- P_Ni at the Si-terminated NiSi2(111)/Si-terminated 3C-SiC(111) coincidence interface, most stable solute position, Γ = 1/1.13 atoms/nm², 9:13 interface supercell, twisted by 13.9°, SiC lattice strained 2.9% and 2.9%: DFT-r2SCAN (remark: an idealized interface, with no sites tried inside the SiC) closest P-Si separation at the solute atom 2.19 Å, Bader partial charge of the P impurity atom -1.66 e, V_Vor(P solute) 14.7 Å³
- P substituting for Ti at the coincidence interface of C54 TiSi2(001) with bcc Ta(110), most stable site, one solute atom per 1.18 nm², matched at 6:15 surface cells, rotated by 10.7°, Ta strained by 1.6% and 0.2%, with a the shortest axis and c the longest: DFT-r2SCAN (remark: an idealized interface, with no sites tried inside the Ta) closest P-Si separation at the solute atom 2.35 Å, closest P-Ta separation at the solute atom 2.40 Å, closest P-Ti separation at the solute atom 2.69 Å, Bader partial charge of the P impurity atom -1.25 e, V_Vor(P solute) 15.5 Å³